DFT results

[PET-OMat-S (machine-learned potential)] InBNP (R3m): modulus of rigidity (Hill average) = 66.29 GPa, Young's modulus (Voigt–Reuss–Hill average) = 168.4 GPa, C11 = 223.0 GPa, C12 = 59.89 GPa, C13 = 61.21 GPa, C33 = 296.1 GPa